Calculated properties

compound & system & theory & remark & areal density of K(film)–Au(electrode) contacts [per nm²] & minimum K(film)–Au(electrode) interatomic distance d$_{min}$ [Å] & average contact length d$_{avg}$ from potassium in the film to gold in the electrode [Å] \\
\hline
short-circuited Au/KNbO$_3$/Au heterostructure (tetragonal P4mm film, all layers (001)-oriented) & 17 cation planes thick, ending in KO, fcc Au strained to fit the film, abrupt single-domain model, at the interface that the polarization points toward & r²SCAN+rVV10 & not checked against measurements & 31.7 & 2.97 & 3.65 \\